Q: What does r2SCAN give for delafossite CuLaO<sub>2</sub> (R-3m, rhombohedral)?
A: The mean linear thermal expansion (1300 K) is 5.0 ppm/K.